Simulation summary

Crystal; System; Method; Remark; Result
SiBrCl(ads) → SiBr(ads) + Cl(ads) on Si-terminated tetragonal MoSi2(112); -; harmonic transition-state theory on rev-vdW-DF2; "this method missed its lab check on barriers; the surface itself rearranges"; 300 °C reverse rate constant per site at unit coverages, log10(k/s⁻¹) 7.1
the reaction MoOCl4* → MoOCl3* + Cl* on Mo(110) precovered with 5.3 O per nm²; 1.12 nm² cell; harmonic transition-state theory on rev-vdW-DF2; "this method missed its lab check on clean surfaces' barriers; it may split as it lands; the layer rearranges into a higher form than its reference, and a lower one may exist"; 300 °C reverse rate constant per site at unit coverages, log10(k/s⁻¹) 5.4
the reaction Si(CH3)3(N(C(CH3)(NCH3))(CH3))* → Si(CH3)2(N(C(CH3)(NCH3))(CH3))* + CH3* on Ru(0001); -; harmonic transition-state theory on RPBE//rev-vdW-DF2; -; "300 °C reverse rate constant per site at unit coverages, log10(k/s⁻¹) -3.7; log10 of the probability of reaction per surface impingement from the gas at 300 °C -22.0"
the reaction SiF2I* → SiF2* + I* on Si-terminated C49-TiSi2(021) (axes a < c < b); -; harmonic transition-state theory on optB88-vdW//rev-vdW-DF2; "the same calculation in rev-vdW-DF2 missed its lab check on barriers; the surface itself rearranges; an earlier saddle may be higher"; 300 °C reverse rate constant per site at unit coverages, log10(k/s⁻¹) 5.8
reaction chain-C6* → 2 CCC* on Al-terminated θ-CuAl2(001); chain-C6: a chain of bare carbon atoms; harmonic transition-state theory on optB88-vdW//rev-vdW-DF2; "the same calculation in rev-vdW-DF2 missed its lab check on barriers; the surface itself rearranges; a much lower path may exist"; 300 °C reverse rate constant per site at unit coverages, log10(k/s⁻¹) 0.8